With PBEsol (partly with r2SCAN force constants) + T-matrix and Boltzmann transport, we obtain for calcium substituting for gallium in GaInZnO$_4$ in R3m (ordered approximant, net defect charge -1 e, 1×10²⁶ defects/m³, e-ph scattering omitted) (remark: the same calculation in r2SCAN missed its lab check on dopants that give free carriers; the defect's scattering is probably a little low; the real, disordered material conducts heat much less well) an average phonon-defect scattering rate at 1.5 THz of 0.98 ns⁻¹.